Formula	Space group	System	Functional	Result
Sr3MgIn	Cmcm	(010) surface, 11.0 Å film	DFT (LDA)	work function 2.68 eV
Mn4GeS8	R-3m	neutral Ge interstitial, 26-atom cell, from the pure elements	DFT-PBEsol	defect formation energy 0.78 eV